Computed values

Formula  Symmetry  Method  Calculated G₀W₀ quasiparticle gap (excitonic effects neglected) [eV]
CsBa3(CN2)(N3)F4  Cmme  G₀W₀@r2SCAN, before the exciton  5.62